Q: What does PBEsol give for MnHgF2 (C2/m)?
A: The ρ is 6.515 g cm⁻³, the mean NN distance is 2.424 Å, the unit-cell edge length a is 15.88 Å, the unit-cell parameter b is 3.300 Å, the lattice parameter c is 5.764 Å and the interaxial angle β in the conventional cell is 97.92 degrees.

Task: estimate the PBEsol result for Bi2Te3 (Fdd2).
Answer: ρ 7.770 g cm⁻³, mean NN distance 3.041 Å, unit-cell edge length a 13.41 Å, unit-cell parameter b 14.04 Å, lattice parameter c 7.272 Å and average distance from the Bi site to its 6 nearest neighbors 3.161 Å
Measurements on Bi2Te3 (tellurobismuthite, R-3m) find a density of 7.74 g/cm³.

Q: What does r²SCAN+D3(BJ) give for Sn4O4TeS3 (I4mm)?
A: The ρ is 6.209 g cm⁻³, the mean NN distance is 2.402 Å, the unit-cell edge length a is 5.010 Å, the lattice parameter c is 16.25 Å and the average distance from the Sn site to its 4 nearest neighbors is 2.165 Å.

Q: What does r2SCAN give for Bi2Sn3Sb6 (R3m)?
A: The ρ is 7.324 g cm⁻³, the mean NN distance is 3.011 Å, the unit-cell edge length a is 4.412 Å, the lattice parameter c is 60.71 Å and the mean radius of the first coordination shell around the antimony site is 3.075 Å.

Q: What does PBEsol give for InNbBr5 (Imma)?
A: The ρ is 3.924 g cm⁻³, the mean NN distance is 2.625 Å, the unit-cell edge length a is 8.798 Å, the unit-cell parameter b is 9.812 Å, the lattice parameter c is 11.91 Å and the mean radius of the first coordination shell around the bromine site is 2.555 Å.

Q: What does r2SCAN give for V2Co (I4/mcm)?
A: The ρ is 7.182 g cm⁻³, the mean NN distance is 2.401 Å, the unit-cell edge length a is 5.625 Å, the lattice parameter c is 4.700 Å and the average distance from the V site to its 15 nearest neighbors is 2.768 Å.

Q: What does r2SCAN give for In2AsP (Cm)?
A: The ρ is 5.143 g cm⁻³ and the mean NN distance is 2.583 Å.

Task: estimate the PBEsol result for full-Heusler Co2MnGa (-2.4% [110] uniaxial strain).
Answer: ρ 9.090 g cm⁻³, mean NN distance 2.417 Å, minimum first-shell distance around Ga 2.419 Å, distance from Ga to its farthest first-shell neighbor 2.447 Å and mean ε_trans 0.802 %

Task: estimate the r2SCAN result for Al8Pb (I4/mmm).
Answer: ρ 4.369 g cm⁻³, mean NN distance 2.786 Å, unit-cell edge length a 8.947 Å, lattice parameter c 4.017 Å and average distance from the Pb site to its 12 nearest neighbors 3.039 Å

Task: estimate the PBEsol result for TiPt2Ni (I4/mmm).
Answer: ρ 15.01 g cm⁻³, mean NN distance 2.680 Å, unit-cell edge length a 3.828 Å, lattice parameter c 7.502 Å and average distance from the Ti site to its 12 nearest neighbors 2.689 Å

Q: What does r2SCAN give for Co3Ag2Cu (C2/m)?
A: The ρ is 9.442 g cm⁻³, the mean NN distance is 2.515 Å, the unit-cell edge length a is 8.673 Å, the unit-cell parameter b is 2.737 Å, the lattice parameter c is 7.290 Å and the interaxial angle β in the conventional cell is 112.0 degrees.

Q: What does PBEsol give for Pd12AuSn3 (P4/mmm)?
A: The ρ is 12.21 g cm⁻³, the mean NN distance is 2.783 Å, the unit-cell edge length a is 3.968 Å, the lattice parameter c is 15.80 Å and the average distance from the Au site to its 12 nearest neighbors is 2.798 Å.

Q: What does r²SCAN+D3(BJ) give for W3TiSe8 (P-6m2)?
A: The ρ is 8.168 g cm⁻³, the mean NN distance is 2.535 Å, the unit-cell edge length a is 3.339 Å, the lattice parameter c is 25.93 Å and the average distance from the Ti site to its 6 nearest neighbors is 2.528 Å.

Task: estimate the r2SCAN result for SrCuTeO6 (P-31c).
Answer: ρ 5.101 g cm⁻³, mean NN distance 1.990 Å, unit-cell edge length a 5.102 Å and lattice parameter c 10.82 Å

Task: estimate the r2SCAN result for Pb4MnSe2Te3 (I4mm) (remark: not the ground state).
Answer: ρ 7.607 g cm⁻³, mean NN distance 2.978 Å, unit-cell edge length a 4.457 Å, lattice parameter c 31.31 Å and average distance from the Mn site to its 6 nearest neighbors 3.045 Å

Task: estimate the r2SCAN result for HfTi2MoC2N2 (P1).
Answer: ρ 8.342 g cm⁻³, mean NN distance 2.130 Å, unit-cell edge length a 5.381 Å, unit-cell parameter b 5.391 Å and lattice parameter c 6.171 Å